Calculated properties

formula & space group & system & theory & remark & Zr 3d core-level shift relative to the perfect crystal [eV] \\
\hline
monoclinic zirconia & No. 14 & $\mathrm{Cl_{O}}$, charge +1, on the O site with 3 Zr at 2.05 to 2.16 Å, atom: Zr with 6 O at 2.04 to 2.25 Å and 1 Cl at 2.63 Å, 2.6 Å from the defect & HSE06 ΔSCF on r2SCAN geometries & such values missed their lab check, which had only other elements & 0.35 \\